DFT results

beta-trisilicon tetranitride, point defect As<sub>N</sub>, 6h N site, charge +2, As relaxed off the site, like an interstitial beside a vacancy, no free-carrier scattering, 1e20 defects/cm³, averaged over directions; PBEsol (partly with r2SCAN force constants) + T-matrix and Boltzmann transport (remark: the same calculation in r2SCAN missed its lab check on dopants that give free carriers; the defect's scattering is probably a little low; this method makes the pure crystal's conductivity far too high); extra thermal resistivity at room temperature: 15 m K/kW